Calculated properties

We ran r2SCAN meta-GGA on interstitial F in Sc3HfN4 (space group Cmmm) and found that its E_bind (single F interstitial) is 0.70 eV, its volume occupied by a single inserted F atom is 12.2 Å^3 and its M_tot(host cell + one F atom) − M_tot(host cell) is 0.00 μB. When F_i in Mn5Si3-type Y5Si3 is calculated with r2SCAN meta-GGA, the E_bind (single F interstitial) is 5.63 eV, the volume occupied by a single inserted F atom is -4.4 Å^3 and the M_tot(host cell + one F atom) − M_tot(host cell) is 0.00 μB. We ran r2SCAN meta-GGA on interstitial F in Ni2Si (space group Pnma) and found that its E_bind (single F interstitial) is -0.88 eV, its volume occupied by a single inserted F atom is 16.2 Å^3 and its M_tot(host cell + one F atom) − M_tot(host cell) is 0.00 μB. We ran r2SCAN meta-GGA on interstitial F in CrB-type YSi (space group Cmcm) and found that its E_bind (single F interstitial) is 4.43 eV, its volume occupied by a single inserted F atom is 7.0 Å^3 and its M_tot(host cell + one F atom) − M_tot(host cell) is 0.00 μB.